{"formula": "Fe-Ni-Ga compound Fe5NiGa2", "sg": "I4/mmm", "xc": "LDA", "remark": "doubtful: it includes the strain energy of another functional's geometry", "formation energy referenced to the Pm-3m phases of Fe3Ga and Ni3Ga [meV/atom]": 15.36}
{"formula": "Fe-Ni-Ga compound FeNi5Ga2", "sg": "I4/mmm", "xc": "PET-OMat-S (machine-learned potential)", "remark": "doubtful: the cell and its end members may not have kept one structure", "formation energy referenced to the Pm-3m phases of Fe3Ga and Ni3Ga [meV/atom]": 21.64}